crystal & space group & case & method & remark & result \\
\hline
monoclinic K$_{2}$AuCoO$_{4}$ & Pm, No. 6 & nickel substitutional on cobalt ($\mathrm{Ni_{Co}}$), 1 in every 4 substituted & r²SCAN+rVV10 & - & computed energy of the lowest unoccupied state relative to the highest occupied state 0.361 eV \\
orthorhombic In$_{2}$Ga$_{3}$As$_{4}$Sb & F222, No. 22 & zinc substitutional on indium ($\mathrm{Zn_{In}}$), 1 in every 6 substituted & LDA & - & computed energy of the lowest unoccupied state relative to the highest occupied state 0.000 eV \\
triclinic In$_{5}$Al$_{2}$Sb$_{7}$ & P1, No. 1 & neutral indium monovacancy ($\mathrm{V_{In}}$) (site 3 of 5), 42 atoms/cell & HISS & doubtful: a hybrid seldom loses a moment, so this one has probably kept a false state from its start & computed energy of the lowest unoccupied state relative to the highest occupied state 0.000 eV; net magnetic moment of the simulation cell (spin only) 0.000 μB; highest spin moment of any atom 0.310 μB \\
monoclinic Pb$_{3}$Bi$_{2}$S$_{6}$ & C2/m, No. 12 & tin substitutional on bismuth ($\mathrm{Sn_{Bi}}$) (site 2 of 2), x_Sn = 25% & LDA & - & computed energy of the lowest unoccupied state relative to the highest occupied state 0.000 eV \\
Li6NCl3 & P-3m1 & neutral Cl-on-N antisite, 40-atom cell & DSH & doubtful: a hybrid seldom loses a moment, so this one has probably kept a false state from its start & computed energy of the lowest unoccupied state relative to the highest occupied state 0.000 eV; net magnetic moment of the simulation cell (spin only) 0.000 μB; highest spin moment of any atom 0.000 μB \\
orthorhombic Pb$_{8}$Se$_{3}$Te$_{5}$ & Pmm2, No. 25 & neutral tellurium monovacancy ($\mathrm{V_{Te}}$) (site 3 of 3), 32 atoms/cell & r2SCAN & - & computed energy of the lowest unoccupied state relative to the highest occupied state 0.341 eV \\
tetragonal YAlO$_{2}$S & P4mm, No. 99 & neutral oxygen monovacancy ($\mathrm{V_{O}}$), 40 atoms/cell & LDA & - & computed energy of the lowest unoccupied state relative to the highest occupied state 1.548 eV \\
tetragonal In$_{2}$GaN$_{3}$ & P$\bar{4}$m2, No. 115 & - & N12 & - & computed energy of the lowest unoccupied state relative to the highest occupied state 0.127 eV \\
orthorhombic K$_{2}$CdSn & Cmcm, No. 63 & neutral tin monovacancy ($\mathrm{V_{Sn}}$), 32 atoms/cell & HSE06 & doubtful: the moment doesn't fit the electron count, so bands are partly filled on this k-mesh & computed energy of the lowest unoccupied state relative to the highest occupied state 0.000 eV; net magnetic moment of the simulation cell (spin only) 0.996 μB; highest spin moment of any atom 0.046 μB \\
orthorhombic BaTa$_{6}$O$_{16}$ & Amm2, No. 38 & ruthenium substitutional on tantalum ($\mathrm{Ru_{Ta}}$) (site 4 of 4), x_Ru = 16.7% & optB86b-vdW & doubtful: the moment doesn't fit the electron count, so bands are partly filled on this k-mesh & computed energy of the lowest unoccupied state relative to the highest occupied state 0.000 eV \\
Cd6SSe3Te2 & Pm & Bi substituting for Te (site 1 of 2), 1 in 8 & BEEF-vdW & - & computed energy of the lowest unoccupied state relative to the highest occupied state 0.000 eV \\
monoclinic InAlAsSb & Cm, No. 8 & - & BEEF-vdW & - & computed energy of the lowest unoccupied state relative to the highest occupied state 0.068 eV \\
orthorhombic YMnAlS$_{4}$ & Imma, No. 74 & - & LDA & not the ground state; doubtful: the moment doesn't fit the electron count, so bands are partly filled on this k-mesh & computed energy of the lowest unoccupied state relative to the highest occupied state 0.000 eV \\
rhombohedral LaAlO$_{3}$ & R$\bar{3}$c, No. 167 & nickel substitutional on aluminum ($\mathrm{Ni_{Al}}$), x_Ni = 12.5% & LDA & - & computed energy of the lowest unoccupied state relative to the highest occupied state 0.000 eV \\
Ca3GeN3 & R-3 & neutral N vacancy, 28-atom cell & PBEsol & - & computed energy of the lowest unoccupied state relative to the highest occupied state 0.000 eV \\
orthorhombic Pd$_{3}$ZnO$_{6}$ & Cmmm, No. 65 & indium substitutional on zinc ($\mathrm{In_{Zn}}$), 1 in every 4 substituted & optB88-vdW & - & computed energy of the lowest unoccupied state relative to the highest occupied state 0.000 eV \\
monoclinic NiWO$_{4}$ & - & yttrium substitutional on tungsten ($\mathrm{Y_{W}}$), 1 in every 4 substituted & PBEsol & not the ground state & computed energy of the lowest unoccupied state relative to the highest occupied state 0.000 eV \\
hexagonal SnGe & P$\bar{6}$m2, No. 187 & silicon substitutional on germanium ($\mathrm{Si_{Ge}}$) (site 3 of 3), x_Si = 16.7% & PBEsol & - & computed energy of the lowest unoccupied state relative to the highest occupied state 0.000 eV \\
rhombohedral HgZn$_{2}$S$_{2}$Se & R3m, No. 160 & arsenic substitutional on sulfur ($\mathrm{As_{S}}$) (next to 4 Zn), 1 in every 8 substituted & revM11 & - & computed energy of the lowest unoccupied state relative to the highest occupied state 0.000 eV \\
cubic Ra$_{2}$LuSbO$_{6}$ & Fm$\bar{3}$m, No. 225 & neutral native oxygen interstitial ($\mathrm{O_{i}}$), 30 atoms/cell & HSE06 & - & computed energy of the lowest unoccupied state relative to the highest occupied state 2.642 eV; net magnetic moment of the simulation cell (spin only) 2 μB; highest spin moment of any atom 1.306 μB \\
rhombohedral Ga$_{3}$B$_{2}$P$_{5}$ & R3m, No. 160 & neutral boron monovacancy ($\mathrm{V_{B}}$) (site 2 of 2), 30 atoms/cell & HSE06 & - & computed energy of the lowest unoccupied state relative to the highest occupied state 0.000 eV \\
monoclinic HgZn$_{2}$SSe$_{2}$ & Pm, No. 6 & gallium substitutional on zinc ($\mathrm{Ga_{Zn}}$) (site 2 of 4), 1 in every 8 substituted & TPSS & - & computed energy of the lowest unoccupied state relative to the highest occupied state 0.000 eV \\
monoclinic Pb$_{4}$Sn$_{3}$S$_{4}$Se$_{3}$ & Cm, No. 8 & - & LDA & doubtful: the cells may differ in a second way, such as a distortion that only some of them made, so their differences needn't come from the stated change & computed energy of the lowest unoccupied state relative to the highest occupied state 0.155 eV \\
trigonal In$_{2}$Ga$_{4}$P$_{3}$Sb$_{3}$ & P3m1, No. 156 & aluminum substitutional on gallium ($\mathrm{Al_{Ga}}$) (next to 3 P and 1 Sb), x_Al = 25% & HSE06 & - & computed energy of the lowest unoccupied state relative to the highest occupied state 0.000 eV \\